DFT results

| formula | space group | system | theory | remark | result |
|---|---|---|---|---|---|
| Hf2IrAl3 | P63/mmc | (10-10) surface, 13.5 Å film | LDA | - | calculated band-gap energy 0.0 eV |
| AlTiZrSc | No. 129 | (100)-oriented surface, 8.3-Å-thick slab | r2SCAN+SOC | - | density of states within about 0.2 eV of the Fermi energy 1.223 states/eV per atom |
| Ru5Pt4 | I4/mmm | - | HISS | - | density of states within about 0.2 eV of the Fermi energy 0.475 states/eV per atom |
| AlNi2V | No. 123 | neutral vanadium-site vacancy (v_V), vs. pure elements, 32 atoms/cell | LDA | doubtful: it includes the strain energy of another functional's geometry | formation energy 2.7 eV |